{"compound": "reaction MoO2(acac)2(g) + 11/3 O3(g) → Mo(s) + 10 CO(g) + 7 H2O(g)", "system": "acac: acetylacetonate", "method": "r2SCAN+rVV10//rev-vdW-DF2", "remark": "this method missed its lab check, putting depositions too far uphill", "ΔE_el for the reaction [eV]": -15.01, "free energy change of the reaction at 200 °C, 1 bar of each gas [eV]": -24.78, "free energy change of the reaction at 300 °C, 1 bar of each gas [eV]": -26.69, "free energy change of the reaction at 400 °C, 1 bar of each gas [eV]": -28.57}
{"compound": "reaction W(CO)6(g) + chd(g) → W(s) + C6H6(g) + 1/2 CHCCHCHCCH(g) + 3 CO2(g)", "system": "chd: 1,3-cyclohexadiene", "method": "rev-vdW-DF2", "remark": "this method missed its lab check, putting depositions too far uphill", "ΔE_el for the reaction [eV]": -0.08, "free energy change of the reaction at 200 °C, 1 bar of each gas [eV]": -1.50, "free energy change of the reaction at 300 °C, 1 bar of each gas [eV]": -1.78, "free energy change of the reaction at 400 °C, 1 bar of each gas [eV]": -2.07}
{"compound": "reaction 1/2 [Al(N(CH3)2)3]2(g) + 1/4 [CuCl]4(g) → Cu(s) + Al(N(CH3)2)2Cl(g) + CH3NCH2(g) + 1/2 H2(g)", "method": "r2SCAN+rVV10//rev-vdW-DF2", "remark": "this method missed its lab check, putting depositions too far uphill", "ΔE_el for the reaction [eV]": 1.24, "free energy change of the reaction at 200 °C, 1 bar of each gas [eV]": -0.35, "free energy change of the reaction at 300 °C, 1 bar of each gas [eV]": -0.63, "free energy change of the reaction at 400 °C, 1 bar of each gas [eV]": -0.92}